Simulation summary

AuIn2 (C1) at In richness 0.8 / PBE / scatter in the work function φ: 16 meV / average surface stress f: 0.524 N/m